crystal & theory & remark & penetration transition-state energy vs. free atom [eV] & saddle-point energy for Y permeation through the sheet, relative to bulk Y [eV] & energy change from an adatom on the pristine sheet to the transition state for crossing the sheet [eV] \\
\hline
one Y atom on a free-standing trigonal-prismatic (1H) MoSe$_2$ monolayer with two adjacent Se top-bottom pairs missing & r2SCAN+rVV10 & this method missed its lab check; the highest hop lies on one face, not in the crossing & -5.34 & -1.00 & -3.18 \\